Calculated properties

Q: What does HSE06 give for a Si dangling bond (backed by three Si) with added NH2 near the interface of SiO2 on Si0.75Ge0.25(001) strained to Si (0.8 Å into the Si0.75Ge0.25 from interface 2) (remark: one site in one model; the site was built around H, so may be tight; a lower structure may be missing; its depth differs with its charge; not checked against measurements)?
A: The binding energy (positive if bound) relative to a free NH2 radical (charge 0 before and after) is 3.43 eV, the binding energy (positive if bound) relative to a free NH2 radical (Fermi level at the VBM of Si0.75Ge0.25) is 3.43 eV, the binding energy (positive if bound) relative to a free NH2 radical (Fermi level at mid-gap of Si0.75Ge0.25) is 3.43 eV and the binding energy (positive if bound) relative to a free NH2 radical (Fermi level at the CBM of Si0.75Ge0.25) is 3.20 eV.